r²SCAN+rVV10 predicts that IrO2(100) (P4_2/mnm) deposited on Mo(110) (Im-3m), coincidence cell 2 has a work of separation of 5.10 J/m², a shortest distance across of 2.03 Å and a contact potential of 1.47 eV.

r²SCAN+rVV10 predicts that GaSb(110) (F-43m) deposited on CsO(013) (Immm), coincidence cell 3 has a work of separation of 0.221 J/m², a shortest distance across of 3.70 Å and an interface dipole of 3.02 eV.

r²SCAN+rVV10 gives HfO2(110) (Fm-3m) deposited on ZnWO4(110) (P2/c) a work of separation of 3.08 J/m², a shortest distance across of 1.96 Å and an interface dipole of -2.26 eV.

r²SCAN+rVV10 predicts that AlInN2(010) (Pmc2_1) [wurtzite (10-10)] deposited on ZnGeN2(120) (Pna2_1), coincidence cell 3 has a work of separation of 3.98 J/m², a shortest distance across of 1.90 Å and an interface dipole of -0.827 eV.

r²SCAN+rVV10 gives Au(111) (Fm-3m) deposited on Li3Sb(110) (Fm-3m), coincidence cell 3 (remark: this method failed a lab check: work of separation) a work of separation of 1.68 J/m².

r²SCAN+rVV10 predicts that CaTe(100) (Fm-3m) deposited on ZrO2(111) (Fm-3m) has a work of separation of 0.626 J/m², a shortest distance across of 2.29 Å and an interface dipole of 0.116 eV.

r²SCAN+rVV10 gives CaMg2N2(0001) (P-3m1) deposited on SrS(100) (Fm-3m) a work of separation of 0.552 J/m², a shortest distance across of 2.64 Å and an interface dipole of 0.477 eV.

r²SCAN+rVV10 predicts that Fm-3m LiCl(100) on P42/nmc HfO2(100), fit 3 has a work of separation of 1.17 J/m², a shortest distance across of 1.96 Å and an interface dipole of 1.01 eV.

r²SCAN+rVV10 gives Ru(10-11) (P6_3/mmc) deposited on CoSi2(110) (Fm-3m), coincidence cell 3 a work of separation of 4.80 J/m², a shortest distance across of 2.28 Å and a contact potential of 0.00262 eV.

r²SCAN+rVV10 gives Fm-3m LiCl(100) on Fm-3m MgS(100) a work of separation of 0.831 J/m², a shortest distance across of 2.51 Å and an interface dipole of -0.615 eV.

r²SCAN+rVV10 gives F-43m GaP(110) on Fm-3m K2Se(110) a work of separation of 0.652 J/m², a shortest distance across of 2.47 Å and an interface dipole of 2.52 eV.

r²SCAN+rVV10 predicts that Pd(100) (Fm-3m) deposited on Mo(100) (Im-3m), coincidence cell 2 has a work of separation of 4.60 J/m², a shortest distance across of 2.46 Å and a contact potential of 1.10 eV.

r²SCAN+rVV10 gives TaC(100) (Fm-3m) deposited on Ni3Sn4(001) (C2/m), coincidence cell 3 a work of separation of 1.80 J/m², a shortest distance across of 1.94 Å and a contact potential of -0.818 eV.

r²SCAN+rVV10 predicts that RuO2(100) (P4_2/mnm) deposited on GaN(110) (F-43m) (remark: this method failed a lab check: work of separation) has a work of separation of 3.82 J/m².

r²SCAN+rVV10 gives P42/mnm ZnF2(100) on Pnma CaSnO3(100), fit 2 a work of separation of 1.93 J/m², a shortest distance across of 1.86 Å and an interface dipole of 0.359 eV.

r²SCAN+rVV10 predicts that Cu(100) (Fm-3m) deposited on VNi3(001) (I4/mmm), coincidence cell 2 has a work of separation of 4.96 J/m², a shortest distance across of 2.53 Å and a contact potential of -0.199 eV.